Computed values

orthorhombic GeHfO<sub>8</sub>Si<sub>2</sub> (Pmmm, orthorhombic) / GGA-PBEsol / reciprocal of the direction-averaged inverse hole effective mass: 1.715 mₑ
orthorhombic GeO<sub>4</sub>Si (C222<sub>1</sub>, orthorhombic) / WC / reciprocal of the direction-averaged inverse hole effective mass: 2.569 mₑ
orthorhombic Cd₂Mg₂SSeTe₂ (Pmm2, orthorhombic), (001) plane strained biaxially by -1% / r2SCAN meta-GGA (remark: doubtful) / reciprocal of the direction-averaged inverse hole effective mass: 0.370 mₑ
monoclinic Ge<sub>3</sub>N<sub>8</sub>Sn<sub>3</sub> (Pm, monoclinic) / GGA-PBEsol (remark: doubtful) / reciprocal of the direction-averaged inverse hole effective mass: 2.119 mₑ
rhombohedral HfO<sub>3</sub>Zn (R32, rhombohedral) / WC / reciprocal of the direction-averaged inverse hole effective mass: 1.759 mₑ
hexagonal C<sub>2</sub>InNb (P6<sub>3</sub>mc, hexagonal) / RPBE / reciprocal of the direction-averaged inverse hole effective mass: 0.658 mₑ
Sc2SnO5 (Pnma) / GGA-PBEsol / reciprocal of the direction-averaged inverse hole effective mass: 4.325 mₑ
La2Cl3Br3 (Pm) / GGA-PBEsol (remark: doubtful) / reciprocal of the direction-averaged inverse hole effective mass: 0.899 mₑ
antimonous chloride, 2D sheet / GGA-PBEsol (remark: doubtful) / reciprocal of the direction-averaged inverse hole effective mass: 3.650 mₑ
27R-SiC (R3m), +2% uniaxial strain along [1-100] / GGA-PBEsol / reciprocal of the direction-averaged inverse hole effective mass: 0.573 mₑ / elastic strain energy: 5.866 meV/atom / uniaxial stress (tension positive): 9.102 GPa; vs measured: unstrained SiC (6H, P63mc): hole mass = 1 m_e
rhombohedral C<sub>2</sub>HgMgO<sub>6</sub> (R-3, rhombohedral) / GGA-PBE (remark: doubtful) / reciprocal of the direction-averaged inverse hole effective mass: 2.576 mₑ
Sc2Ge2Te5 (P-3m1) / r2SCAN+rVV10 / reciprocal of the direction-averaged inverse hole effective mass: 0.705 mₑ
monoclinic O<sub>6</sub>SnTi<sub>2</sub> (C2, monoclinic), +2% (001) biaxial strain, out-of-plane dimension fixed / r2SCAN meta-GGA (remark: doubtful) / reciprocal of the direction-averaged inverse hole effective mass: 4.554 mₑ
monoclinic S<sub>5</sub>SbTa (Pm, monoclinic) / GGA-PBEsol (remark: doubtful: the gap is so narrow that the bands may be inverted) / reciprocal of the direction-averaged inverse hole effective mass: 1.641 mₑ
rhombohedral AlGa<sub>2</sub>InO<sub>6</sub> (R3, rhombohedral) / GGA-PBEsol / reciprocal of the direction-averaged inverse hole effective mass: 1.637 mₑ
In3AlO6 (R3) / GGA-PBE (remark: doubtful) / reciprocal of the direction-averaged inverse hole effective mass: 1.716 mₑ
orthorhombic Ge<sub>2</sub>O<sub>6</sub>TiZr (Pmm2, orthorhombic) / r2SCAN meta-GGA (remark: doubtful) / reciprocal of the direction-averaged inverse hole effective mass: 0.721 mₑ
CsAsBr₄ (Cmmm) / DFT-LDA (remark: doubtful) / reciprocal of the direction-averaged inverse hole effective mass: 1.407 mₑ
Ge2HfTiO6 (I4mm) / r2SCAN meta-GGA / reciprocal of the direction-averaged inverse hole effective mass: 0.673 mₑ
monoclinic GeNa<sub>6</sub>O<sub>8</sub>W (P2, monoclinic) / GGA-PBEsol (remark: doubtful) / reciprocal of the direction-averaged inverse hole effective mass: 2.525 mₑ
hexagonal MoS<sub>4</sub>W (P-6m2, hexagonal), ε = +2% along [11-20], all other strain components zero / GFN1-xTB (tight binding) (remark: doubtful: it relaxed to a cell whose proportions differ from the given one's by over 8%) / reciprocal of the direction-averaged inverse hole effective mass: 0.708 mₑ / elastic strain energy: 3.628 meV/atom / uniaxial stress (tension positive): 3.284 GPa
orthorhombic Hf<sub>3</sub>O<sub>8</sub>Si (Immm, orthorhombic), (100) plane strained biaxially by -2.25% / r2SCAN meta-GGA / reciprocal of the direction-averaged inverse hole effective mass: 1.658 mₑ / elastic strain energy: 16.26 meV/atom / mean biaxial stress (tension positive): -10.35 GPa
tetragonal lead zirconate titanate 50/50 (P4mm, tetragonal), +2% [100] uniaxial strain / GGA-PBE (remark: doubtful) / reciprocal of the direction-averaged inverse hole effective mass: 0.562 mₑ
GeSc2TiO6 (R3), +2% biaxial strain in the (0001) plane / GGA-PBEsol (remark: doubtful) / reciprocal of the direction-averaged inverse hole effective mass: 5.885 mₑ